Sr2CaO3 (space group P-3m1)
functional: SevenNet-l3i5+D3(BJ) (machine-learned potential)
modulus of rigidity (Hill average): 59.92 GPa
aggregate Young's modulus Y (VRH): 147.4 GPa
elastic stiffness constant C11: 165.6 GPa
elastic stiffness constant C12: 51.12 GPa
elastic stiffness constant C13: 54.77 GPa
elastic stiffness constant C33: 166.2 GPa

YWN3 (space group Ama2), (100) surface, 5.6 Å film
functional: HSE
specific surface energy: 1.5 J/m2

Na2AgCl3 (space group I4/mmm), (001) surface, 8.3 Å film
functional: r²SCAN
ionisation energy: 5.1 eV

MnRhCoGa (space group F-43m), Fe substituting for Mn, 1 in 8
functional: GGA-PBEsol
unit-cell parameter a: 5.821 Å
average nearest-neighbor distance at the 8-coordinate dopant site: 2.506 Å
relative variation of the volume per atom: 0.025 %

FePd₄CoPt₃ (space group #8)
functional: MACE-MPA-0 (machine-learned potential)
modulus of rigidity (Hill average): 71.57 GPa
aggregate Young's modulus Y (VRH): 191.4 GPa
maximum zone-centre phonon frequency ω_max of the modelled cell: 204.1 cm⁻¹
enthalpy of mixing ΔH_mix from the C2/m end members FePd₄Pt₄ and FePd₄Co₄: -6.411 meV atom⁻¹
ν_VRH: 0.337
longitudinal wave velocity of the polycrystalline aggregate: 4.553 km s⁻¹

CuIn2Sn2 (space group C2/c), (010) surface, 11.5 Å film
functional: HSE
calculated E_gap: 0.0 eV

Mg₃Zn₂In (space group #123)
functional: GGA-PBEsol
V/N: 19 A^3/atom

MnRe₃Al₂ (space group #38)
functional: GGA-PBEsol
remark: doubtful: it relaxed to a cell whose proportions differ from the given one's by over 8%
incompressibility: 257 GPa

ordered SrSe₀.₂₅Te₀.₇₅ (space group #65)
functional: AM05
harmonic mean of the directional hole effective masses: 0.348 m0
modulus of rigidity (Hill average): 23.17 GPa
aggregate Young's modulus Y (VRH): 57.52 GPa
maximum zone-centre phonon frequency ω_max of the modelled cell: 162.7 cm⁻¹
ν_VRH: 0.241
longitudinal wave velocity of the polycrystalline aggregate: 3.759 km s⁻¹

K₂MgSnTe₄(100) surface (space group #121), 12.8 Å thin film
functional: r²SCAN
specific surface energy: 0.2 J/m2

GeSb₄Se₄ (space group #164), Pb atom occupying a Ge lattice site (Pb_Ge), 1/4 substitution
functional: r2SCAN+rVV10+SOC
remark: doubtful: it includes the strain energy of another functional's geometry
substitution energy E_sub: -0.7 eV

KAcCl₄ (space group #123), Cs atom occupying a K lattice site (Cs_K), 1/4 substitution
functional: r²SCAN
unit-cell parameter a: 5.012 Å
unit-cell edge length c: 7.600 Å
average nearest-neighbor distance at the 8-coordinate dopant site: 3.354 Å
relative variation of the volume per atom: 3.597 %

Y3PtAl3Ge2 (space group P-62m), neutral Ge-on-Al antisite, 27-atom cell, from the pure elements
functional: PET-MAD-S 1.6 (machine-learned potential)
formation enthalpy: 0.7 eV

Ti3Nb2Al2C3 (space group R3m), neutral C vacancy (site 3 of 3), 40-atom cell
functional: GGA-PBEsol
DOS near EF (about ±0.4 eV): 0.441 states/eV per atom

Fe2Ir9Ni (space group P4/mmm), Mn substituting for Ni, 1 in 4
functional: GGA-PBEsol
remark: doubtful: the cells may be in different spin or electronic states, so their differences needn't come from the stated change
total spin moment per cell: 6.549 μ_B

Ta₂VO₆ (space group #162)
functional: TASK
remark: doubtful
harmonic mean of the directional hole effective masses: 3.714 m0

Hf₄Cr₂CN₅ (space group #164), neutral C self-interstitial (Cᵢ), 48 atoms per supercell
functional: r²SCAN
remark: doubtful
DOS near EF (about ±0.4 eV): 0.253 states/eV per atom
spin polarization P close to the Fermi level: -26.44 %
total spin moment per cell: 14.11 μ_B
highest spin moment of any atom: 2.557 μ_B

Ti₇Nb₃ (space group #12)
functional: GGA-PBEsol
shortest nearest-neighbor distance: 2.650 Å

YFe₂GeP (space group #107), neutral Ge-on-P antisite (Ge_P), 25 atoms per supercell
functional: r²SCAN
remark: doubtful: the average over energy may be far from the value at the Fermi level itself, and can even change the other way
DOS near EF (about ±0.4 eV): 0.660 states/eV per atom

A15 Ta₃Sn, Mg atom occupying a Sn lattice site (Mg_Sn), 1/8 substitution
functional: r²SCAN
DOS near EF (about ±0.4 eV): 1.001 states/eV per atom

Cd₄GeSiO₈ (space group #10), neutral O monovacancy (V_O) (next to 1 Si), 28-atom supercell, elemental reference states
functional: GGA-PBEsol
formation enthalpy: 3.8 eV

Ti₅V₃C₂N₂(010) surface (space group #8), 6.8 Å thin film
functional: r2SCAN+rVV10
work function Φ: 4.0 eV

WAl₅ (space group #182)
functional: SCAN+rVV10
DOS near EF (about ±0.4 eV): 0.172 states/eV per atom

V₃C (space group #59)
functional: GGA-PBEsol
DOS near EF (about ±0.4 eV): 0.638 states/eV per atom

Pd₂AuBi₄(10-11) surface (space group #166), 7.8 Å thin film
functional: LDA
work function Φ: 4.3 eV

As₂SSe₂ (space group #12), Sb atom occupying a Se lattice site (Sb_Se) (3-fold site), 1/12 substitution
functional: r2SCAN+rVV10
remark: doubtful: it includes the strain energy of another functional's geometry
substitution energy E_sub: 1.1 eV

Ni₇Al (space group #225), neutral Ni monovacancy (V_Ni) (next to 12 Ni), 32 atoms per supercell
functional: r²SCAN
DOS near EF (about ±0.4 eV): 0.934 states/eV per atom
spin polarization P close to the Fermi level: -64.59 %
total spin moment per cell: 15.78 μ_B
highest spin moment of any atom: 0.953 μ_B

YbRh₂Si₂ (YRS) (space group #139), Cu atom occupying a Rh lattice site (Cu_Rh), 1/10 substitution
functional: MACE-MPA-0 (machine-learned potential)
substitution energy E_sub: 1.8 eV

AgCuAl₂S₄ (space group #121), Pb atom occupying an Al lattice site (Pb_Al), 1/8 substitution
functional: r²SCAN
unit-cell parameter a: 5.393 Å
unit-cell edge length c: 11.20 Å
average nearest-neighbor distance at the 4-coordinate dopant site: 2.666 Å
relative variation of the volume per atom: 3.339 %

ScAsSe(001) surface (space group #62), 18.1 Å thin film
functional: r²SCAN
specific surface energy: 0.7 J/m2

KGdPdO3 (space group C2/m), (100) surface, 6.3 Å film
functional: r²SCAN
ionisation energy: 3.4 eV

In₆GaP₄As₃ (space group #8), Sn atom occupying an As lattice site (Sn_As) (next to 4 In), 1/9 substitution
functional: HSE
substitution energy E_sub: 1.9 eV